Computed values

compound; space group; case; functional; remark; result
BeZn2S2Se; P3m1, no. 156; (11-20) facet, thickness t = 7.5 Å; PW91; doubtful: it includes the strain energy of another functional's geometry; surface energy σ 0.28 J/m2
1T-platinum(IV) selenide; -; free-standing 2D crystal, 2-layer; LDA; -; conduction band minimum below the vacuum level 4.88 eV
RuPd2NiGe2; P-4m2, no. 115; V_Ni^× defect, simulation box of 24 atoms; PBEsol; -; density of electronic states g(E) within roughly 0.4 eV on either side of the Fermi level 0.533 states/eV per atom
Bi2Sb2SeS5; -; sheet; PBE; doubtful; conduction band minimum below the vacuum level 5.30 eV
Ga3Al3P5As; P1, no. 1; V_P^× defect (site 2 of 5), simulation box of 24 atoms; PBE; doubtful; "net μ_spin per cell 0.083 μB; largest on-site spin moment 0.014 μB"
Ga4AlSb5; Imm2; (100) surface, 4.3 Å film; PBEsol+D3; -; conduction band minimum below the vacuum level 3.89 eV
InGa2N3; Imm2, no. 44; (010) facet, thickness t = 5.0 Å; PBE; -; surface energy σ 1.60 J/m2
NbMoC2; P-3m1, no. 164; C_i^× defect, simulation box of 36 atoms; r2SCAN+rVV10; -; density of electronic states g(E) within roughly 0.4 eV on either side of the Fermi level 0.495 states/eV per atom